Calculated properties

Formula	Space group	Functional	E_abs(Eu²⁺, lowest 4f→5d) [eV]
Rb2SiF6	Fm-3m	r2SCAN+U ΔSCF, scaled to measurement	3.89